DFT results

compound & space group & method & result \\
\hline
MgZn2CdS3Se & Cm & GGA-PBEsol & average electron effective mass 0.15 m_e \\
monoclinic Ag3Tl3Te5Se & Cm, monoclinic & GGA-PBEsol & formation enthalpy -0.1 eV per atom \\